Simulation summary

## rock-salt GeSe (Fm-3m)
PET-MAD-S 1.6 (machine-learned potential) results
remark: doubtful: it includes the strain energy of another functional's geometry
energy relative to the Pmma structure: 94.90 meV/atom